Computed values

O at an interstitial site in tantalum nitride (space group No. 189) (P_H2O = P_H2 = 1 bar, solid solution only, compounds not considered) was studied in r2SCAN+rVV10 on rescaled r2SCAN geometries (remark: not checked against measurements; beyond the dilute limit, so only a formal value), where its log10 of the solubility in O atoms per host atom (100 °C) equals -0.6, its log10 of the solubility in O atoms per host atom (400 °C) equals -1.6 and its log10 of the solubility in O atoms per host atom (800 °C) equals -1.9. Within PBEsol on rescaled r2SCAN geometries, interstitial O in WC (space group P-6m2) (under 1 bar each of H2O and H2, if no compound forms) (remark: not checked against measurements) is found to have a log10 of the solubility in O atoms per host atom (100 °C) of -64.7, a log10 of the solubility in O atoms per host atom (400 °C) of -37.2 and a log10 of the solubility in O atoms per host atom (800 °C) of -24.3. Within r2SCAN, O trapped at a vacancy in platinum (space group No. 225) (equilibrated vacancies, P_O2 = 1 bar, provided no compound phase forms) (remark: not checked against measurements; run without spin, though r2SCAN would give the crystal moments) is found to have a log10 of the solubility in O atoms per host atom (100 °C) of -18.4, a log10 of the solubility in O atoms per host atom (400 °C) of -11.9 and a log10 of the solubility in O atoms per host atom (800 °C) of -8.8. O at an interstitial site in cobalt (space group No. 225) (FM order, P_O2 = 1 bar, formation of compound phases not considered) was studied in r2SCAN on rescaled RPBE geometries (remark: the same calculation in RPBE missed its lab check on heats of solution; this functional tends to overestimate metals' moments; beyond the dilute limit, so only a formal value), where its log10 of the solubility in O atoms per host atom (100 °C) equals -0.8. Within RPBE on rescaled r2SCAN geometries, O at an interstitial site in hafnium (space group No. 194) (O2 partial pressure of 1 bar, provided no compound precipitates) (remark: the same calculation in r2SCAN missed its lab check on heats of solution; beyond the dilute limit, so only a formal value) is found to have a log10 of the solubility in O atoms per host atom (100 °C) of 62.5, a log10 of the solubility in O atoms per host atom (400 °C) of 32.6 and a log10 of the solubility in O atoms per host atom (800 °C) of 18.8. O at an interstitial site in rhodium (space group No. 225) (P_H2O = P_H2 = 1 bar, solid solution only, compounds not considered) was studied in PBEsol on rescaled r2SCAN geometries (remark: the same calculation in r2SCAN missed its lab check on heats of solution), where its log10 of the solubility in O atoms per host atom (100 °C) equals -53.3, its log10 of the solubility in O atoms per host atom (400 °C) equals -30.5 and its log10 of the solubility in O atoms per host atom (800 °C) equals -19.8. O at an interstitial site in titanium monosilicide (space group No. 62) (P_H2O = P_H2 = 1 bar, solid solution only, compounds not considered) was studied in RPBE on rescaled r2SCAN geometries (remark: not checked against measurements), where its log10 of the solubility in O atoms per host atom (100 °C) equals -20.6, its log10 of the solubility in O atoms per host atom (400 °C) equals -12.3 and its log10 of the solubility in O atoms per host atom (800 °C) equals -8.3. Within r2SCAN+rVV10 on rescaled r2SCAN geometries, O at an interstitial site in purple plague (space group No. 225) (P_H2O = P_H2 = 1 bar, solid solution only, compounds not considered) (remark: not checked against measurements) is found to have a log10 of the solubility in O atoms per host atom (100 °C) of -6.3, a log10 of the solubility in O atoms per host atom (400 °C) of -3.9 and a log10 of the solubility in O atoms per host atom (800 °C) of -2.7. O trapped at a vacancy in titanium (space group No. 194) (equilibrated vacancies, P_O2 = 1 bar, provided no compound phase forms) was studied in PBEsol on rescaled r2SCAN geometries (remark: not checked against measurements; a site further from the vacancy may bind it more; beyond the dilute limit, so only a formal value), where its log10 of the solubility in O atoms per host atom (100 °C) equals 44.2, its log10 of the solubility in O atoms per host atom (400 °C) equals 22.8 and its log10 of the solubility in O atoms per host atom (800 °C) equals 12.9. Within PBEsol on rescaled r2SCAN geometries, O at an interstitial site in tantalum carbide (space group No. 225) (O2 partial pressure of 1 bar, provided no compound precipitates) (remark: not checked against measurements) is found to have a log10 of the solubility in O atoms per host atom (100 °C) of -33.9, a log10 of the solubility in O atoms per host atom (400 °C) of -20.8 and a log10 of the solubility in O atoms per host atom (800 °C) of -14.6. O at an interstitial site in rhodium aluminide (space group No. 221) (O2 partial pressure of 1 bar, provided no compound precipitates) was studied in RPBE on rescaled r2SCAN geometries (remark: not checked against measurements), where its log10 of the solubility in O atoms per host atom (100 °C) equals -11.7, its log10 of the solubility in O atoms per host atom (400 °C) equals -8.4 and its log10 of the solubility in O atoms per host atom (800 °C) equals -6.8. O at an interstitial site in trinickel silicide (space group No. 221) (P_H2O = P_H2 = 1 bar, solid solution only, compounds not considered) was studied in PBEsol on rescaled r2SCAN geometries (remark: not checked against measurements), where its log10 of the solubility in O atoms per host atom (100 °C) equals -50.0, its log10 of the solubility in O atoms per host atom (400 °C) equals -28.7 and its log10 of the solubility in O atoms per host atom (800 °C) equals -18.7. Within r2SCAN, O at an interstitial site in dititanium nitride (space group No. 136) (O2 partial pressure of 1 bar, provided no compound precipitates) (remark: not checked against measurements; beyond the dilute limit, so only a formal value) is found to have a log10 of the solubility in O atoms per host atom (100 °C) of 53.2, a log10 of the solubility in O atoms per host atom (400 °C) of 27.4 and a log10 of the solubility in O atoms per host atom (800 °C) of 15.5. Interstitial O in Ru2Al3 (space group I4/mmm) (under 1 bar each of H2O and H2, if no compound forms) was studied in PBEsol on rescaled r2SCAN geometries (remark: not checked against measurements), where its log10 of the solubility in O atoms per host atom (100 °C) equals -18.6, its log10 of the solubility in O atoms per host atom (400 °C) equals -11.2 and its log10 of the solubility in O atoms per host atom (800 °C) equals -7.6. O trapped at a vacancy in molybdenum (space group No. 229) (equilibrated vacancies, P_O2 = 1 bar, provided no compound phase forms) was studied in r2SCAN+rVV10 on rescaled r2SCAN geometries (remark: not checked against measurements), where its log10 of the solubility in O atoms per host atom (100 °C) equals -5.7, its log10 of the solubility in O atoms per host atom (400 °C) equals -4.8 and its log10 of the solubility in O atoms per host atom (800 °C) equals -4.4. Within PBEsol on rescaled r2SCAN geometries, O at an interstitial site in dinickel silicide (space group No. 62) (O2 partial pressure of 1 bar, provided no compound precipitates) (remark: not checked against measurements) is found to have a log10 of the solubility in O atoms per host atom (100 °C) of -6.3, a log10 of the solubility in O atoms per host atom (400 °C) of -5.6 and a log10 of the solubility in O atoms per host atom (800 °C) of -5.2.